First-principles data

AlCl2 adsorbed on Ir(111) precovered with 4.8 AlCl per nm², 1.03 nm² cell | rev-vdW-DF2 | minimum adsorbate–surface Al–Ir distance: 2.49 Å | length of the longest Al-Cl bond within the adsorbed species: 2.18 Å
Al(CH₃)₃ adsorbed on the CH₂CHCH₂-precovered (2.9 nm⁻²), Al/Ir-terminated IrAl(110) surface, 1.02 nm² surface supercell | rev-vdW-DF2 (remark: a bond is so stretched that an adsorbate may be little more than its pieces; an adsorbed state may be short-lived; it may split as it lands) | minimum adsorbate–surface Al–Ir distance: 2.48 Å | shortest bond from adsorbate Al to surface Al: 3.13 Å | minimum adsorbate–surface C–Ir distance: 2.19 Å | length of the longest Al-C bond within the adsorbed species: 2.01 Å